Calculated properties

Compound; Space group; Case; Theory; Median mean free path of heat-carrying phonons [nm]; Median group velocity of heat-carrying phonons [km s⁻¹]; τ_median of heat-conducting phonons [ps]
Mg2CrN3; Cmc21; at 300 K; DFT (r2SCAN); 86; 4.6; 15
Ag₂CuF₆; P2₁/c, #14; T/K = 300; DFT (r2SCAN); 4.9; 1.7; 2.7
Na₂MnSiO₄; Pc, #7; T/K = 600; r²SCAN+U; 20; 3.2; 5.1
NiCrF6; R-3; at 600 K; r²SCAN+U; 10; 3.2; 3.1
TiV2Se4; C2/m; at 300 K; DFT (r2SCAN); 33; 2.5; 12
CsRbVS₃; C2/m, #12; T/K = 300; r²SCAN+rVV10; 17; 1.9; 8.2
bcc Fe; Im3̄m, #229; T/K = 300; DFT (r2SCAN); 61; 2.9; 14
In6IrO12; R-3; at 600 K; DFT (r2SCAN); 21; 2.9; 4.9